Simulation summary

LiAgPuBr₆ [P3̄1c, No. 163]; r2SCAN+U; number of 4d electrons per silver atom in filled states: 9.9; centroid of the occupied Ag 4d PDOS (E_VBM = 0): -1.92 eV; number of 6d electrons per plutonium atom in filled states: 2.3; number of 5f electrons per plutonium atom in filled states: 4.9; centroid of the occupied Pu 5f PDOS (E_VBM = 0): -2.15 eV; number of 4p electrons per bromine atom in filled states: 5.3